1. glassy InGaZnO4, H atom (of a hydroxyl; nearest O at 1.013 and 1.51 Å; its O has Ga at 1.89 Å (which has 5 O), In at 2.09 Å (5 O)) at an O vacancy holding two H (charge +2; as one H on metal and a hydroxyl; the missing O was bonded to 2 In and 1 Zn; nearest metals In at 2.0 Å, In at 2.3 Å, Zn at 2.7 Å, Ga at 3.4 Å and Ga at 3.6 Å): HSE06 on r2SCAN geometries (remark: such values missed their lab check, which had only other elements; a learned potential made the glass; the structure isn't a minimum in HSE06) ²H QCC (C_Q) 0.159 MHz, asymmetry parameter η of the electric field gradient tensor 0.07
2. amorphous Ga2O3, H atom (neighbours Ga at 1.52 Å (which has 3 O); nearest O at 2.38 and 2.58 Å) at interstitial H (charge -1; as H on metal; nearest metals Ga at 1.5 Å, Ga at 2.9 Å, Ga at 2.9 Å, Ga at 3.0 Å and Ga at 3.0 Å): HSE06 on r2SCAN geometries (remark: such values missed their lab check, which had only other elements; a learned potential made the glass; usually not the lowest form at this charge; includes a lasting rearrangement of the glass) ²H QCC (C_Q) 0.082 MHz, asymmetry parameter η of the electric field gradient tensor 0.02
3. non-crystalline In-Ga oxide of metal composition In:Ga = 1:2, H atom (neighbours Ga at 1.53 Å (which has 4 O), In at 2.26 Å (3 O); nearest O at 2.44 and 2.54 Å) at an O vacancy holding one H (charge -1; as H on metal; the missing O was bonded to 1 In and 3 Ga; nearest metals In at 2.0 Å, Ga at 2.1 Å, Ga at 2.2 Å, Ga at 2.4 Å and Ga at 3.2 Å): LAK on r2SCAN geometries (remark: such values missed their lab check, which had only other elements; a learned potential made the glass; metals trap two of the electrons, and in HSE06 such forms are almost never as stable as charge +1) ²H QCC (C_Q) 0.087 MHz, asymmetry parameter η of the electric field gradient tensor 0.06
4. amorphous phase of In-Ga-Zn-O with 3:1:2 cation stoichiometry, H atom (of a hydroxyl; nearest O at 0.967 and 2.26 Å; its O has Zn at 2.01 Å (which has 6 O), In at 2.18 Å (5 O), In at 2.36 Å (6 O)) at interstitial H (charge +1; as a hydroxyl; nearest metals Zn at 2.4 Å, In at 2.5 Å, Ga at 2.6 Å, Ga at 2.9 Å and In at 2.9 Å): LAK on r2SCAN geometries (remark: such values missed their lab check, which had only other elements; a learned potential made the glass; includes a lasting rearrangement of the glass) ²H QCC (C_Q) 0.298 MHz, asymmetry parameter η of the electric field gradient tensor 0.05
5. non-crystalline In-Ga oxide of metal composition In:Ga = 1:1, H atom (neighbours In at 1.79 Å (which has 4 O); nearest O at 2.71 and 2.72 Å) at an O vacancy holding one H (charge -1; as H on metal; the missing O was bonded to 3 In; nearest metals In at 1.7 Å, In at 1.9 Å, In at 2.4 Å, Ga at 3.4 Å and In at 3.4 Å): HSE06 on r2SCAN geometries (remark: such values missed their lab check, which had only other elements; a learned potential made the glass; metals trap two of the electrons, and in HSE06 such forms are almost never as stable as charge +1) ²H QCC (C_Q) 0.050 MHz, asymmetry parameter η of the electric field gradient tensor 0.18
6. amorphous phase of In-Ga-Zn-O with 5:1:6 cation stoichiometry, H atom (neighbours Zn at 1.67 Å (which has 3 O), In at 1.84 Å (5 O); nearest O at 2.46 and 2.65 Å) at an O vacancy holding one H (charge -1; as H on metal; the missing O was bonded to 1 In and 3 Zn; nearest metals Zn at 1.6 Å, Zn at 1.8 Å, In at 2.0 Å, Zn at 2.2 Å and Zn at 3.1 Å): LAK on r2SCAN geometries (remark: such values missed their lab check, which had only other elements; a learned potential made the glass; it may ionize in a larger cell; metals trap two of the electrons, and in HSE06 such forms are almost never as stable as charge +1) ²H QCC (C_Q) 0.078 MHz, asymmetry parameter η of the electric field gradient tensor 0.22
7. amorphous phase of In-Ga-Zn-O with 1:1:4 cation stoichiometry, H atom (neighbours Zn at 1.63 Å (which has 3 O), Zn at 1.95 Å (3 O); nearest O at 2.60 and 2.63 Å) at an O vacancy holding two H (charge 0; as two H on metals; the missing O was bonded to 1 In and 3 Zn; nearest metals Zn at 1.9 Å, Zn at 2.1 Å, Zn at 2.3 Å, In at 2.6 Å and Zn at 3.1 Å): HSE06 on r2SCAN geometries (remark: such values missed their lab check, which had only other elements; a learned potential made the glass) ²H QCC (C_Q) 0.047 MHz, asymmetry parameter η of the electric field gradient tensor 0.54
8. non-crystalline In-Zn oxide of metal composition In:Zn = 1:3, H atom (of a hydroxyl; nearest O at 1.006 and 1.67 Å; its O has Zn at 1.97 Å (which has 4 O), Zn at 2.07 Å (4 O), Zn at 2.15 Å (4 O)) at interstitial H (charge +1; as a hydroxyl; nearest metals Zn at 2.4 Å, Zn at 2.5 Å, Zn at 2.6 Å, In at 2.7 Å and Zn at 2.8 Å): r2SCAN (remark: such values missed their lab check, which had only other elements; a learned potential made the glass; includes a lasting rearrangement of the glass) ²H QCC (C_Q) 0.181 MHz, asymmetry parameter η of the electric field gradient tensor 0.07
9. non-crystalline In-Zn oxide of metal composition In:Zn = 1:5, H atom (neighbours Zn at 1.66 Å (which has 3 O), Zn at 1.73 Å (3 O); nearest O at 2.65 and 2.75 Å) at an O vacancy holding one H (charge -1; as H on metal; the missing O was bonded to 1 In and 3 Zn; nearest metals Zn at 1.8 Å, Zn at 2.2 Å, In at 2.3 Å, Zn at 2.5 Å and Zn at 3.1 Å): LAK on r2SCAN geometries (remark: such values missed their lab check, which had only other elements; a learned potential made the glass; it may ionize in a larger cell; metals trap two of the electrons, and in HSE06 such forms are almost never as stable as charge +1) ²H QCC (C_Q) 0.069 MHz, asymmetry parameter η of the electric field gradient tensor 0.21
10. non-crystalline Ga-Zn oxide of metal composition Ga:Zn = 5:1, H atom (of a hydroxyl; nearest O at 0.977 and 2.08 Å; its O has Ga at 1.95 Å (which has 4 O), Ga at 1.99 Å (5 O)) at interstitial H (charge +1; as a hydroxyl; nearest metals Ga at 2.5 Å, Ga at 2.5 Å, Zn at 2.6 Å, Zn at 2.9 Å and Ga at 3.1 Å): HSE06 on r2SCAN geometries (remark: such values missed their lab check, which had only other elements; a learned potential made the glass) ²H QCC (C_Q) 0.262 MHz, asymmetry parameter η of the electric field gradient tensor 0.04
11. amorphous In-Zn oxide (In:Zn = 2:1), H atom (neighbours Zn at 1.76 Å (which has 3 O), In at 1.84 Å (5 O); nearest O at 2.59 and 2.60 Å) at an O vacancy holding one H (charge +1; as H on metal; the missing O was bonded to 3 In and 1 Zn; nearest metals Zn at 2.2 Å, In at 2.2 Å, In at 2.3 Å, In at 2.3 Å and Zn at 3.4 Å): LAK on r2SCAN geometries (remark: such values missed their lab check, which had only other elements; a learned potential made the glass) ²H QCC (C_Q) 0.065 MHz, asymmetry parameter η of the electric field gradient tensor 0.23
12. non-crystalline Ga-Zn oxide of metal composition Ga:Zn = 1:1, H atom (neighbours Ga at 1.65 Å (which has 3 O), Zn at 1.83 Å (3 O); nearest O at 2.53 and 2.87 Å) at an O vacancy holding two H (charge 0; as two H on metals; the missing O was bonded to 2 Ga and 2 Zn; nearest metals Ga at 1.9 Å, Zn at 2.3 Å, Zn at 2.7 Å, Zn at 3.0 Å and Ga at 3.0 Å): HSE06 on r2SCAN geometries (remark: such values missed their lab check, which had only other elements; a learned potential made the glass) ²H QCC (C_Q) 0.048 MHz, asymmetry parameter η of the electric field gradient tensor 0.81
13. amorphous phase of In-Ga-Zn-O with 1:2:1 cation stoichiometry, H atom (of a hydroxyl; nearest O at 1.006 and 1.55 Å; its O has Ga at 1.86 Å (which has 5 O), In at 2.14 Å (6 O), In at 2.61 Å (4 O)) at interstitial H (charge -1; as a hydroxyl; nearest metals Ga at 2.3 Å, In at 2.4 Å, Ga at 2.6 Å, Zn at 2.6 Å and In at 2.6 Å): HSE06 on r2SCAN geometries (remark: such values missed their lab check, which had only other elements; a learned potential made the glass; metals trap two of the electrons, and in HSE06 such forms are almost never as stable as charge +1; includes a lasting rearrangement of the glass) ²H QCC (C_Q) 0.172 MHz, asymmetry parameter η of the electric field gradient tensor 0.07
14. amorphous In-Ga oxide (In:Ga = 1:5), H atom (of a hydroxyl; nearest O at 0.978 and 1.90 Å; its O has Ga at 1.87 Å (which has 5 O), In at 2.19 Å (5 O)) at interstitial H (charge +1; as a hydroxyl; nearest metals Ga at 2.4 Å, Ga at 2.5 Å, In at 2.7 Å, Ga at 2.8 Å and Ga at 3.0 Å): r2SCAN (remark: such values missed their lab check, which had only other elements; a learned potential made the glass) ²H QCC (C_Q) 0.255 MHz, asymmetry parameter η of the electric field gradient tensor 0.06
15. amorphous phase of In-Ga-Zn-O with 2:1:2 cation stoichiometry, H atom (of a hydroxyl; nearest O at 0.983 and 1.79 Å; its O has Zn at 1.97 Å (which has 5 O), In at 2.25 Å (6 O)) at interstitial H (charge +1; as a hydroxyl; nearest metals Ga at 2.3 Å, Zn at 2.5 Å, In at 2.5 Å, Ga at 2.6 Å and Zn at 2.9 Å): r2SCAN (remark: such values missed their lab check, which had only other elements; a learned potential made the glass) ²H QCC (C_Q) 0.236 MHz, asymmetry parameter η of the electric field gradient tensor 0.07
16. amorphous phase of In-Ga-Zn-O with 1:1:2 cation stoichiometry, H atom (of a hydroxyl; nearest O at 0.967 and 2.64 Å; its O has Zn at 2.00 Å (which has 4 O), Zn at 2.04 Å (4 O), In at 2.39 Å (6 O); H at 2.10 Å) at an O vacancy holding two H (charge +2; as one H on metal and a hydroxyl; the missing O was bonded to 2 In and 2 Zn; nearest metals In at 2.0 Å, Zn at 2.5 Å, In at 2.8 Å, Zn at 3.1 Å and Zn at 3.5 Å): HSE06 on r2SCAN geometries (remark: such values missed their lab check, which had only other elements; a learned potential made the glass) ²H QCC (C_Q) 0.301 MHz, asymmetry parameter η of the electric field gradient tensor 0.02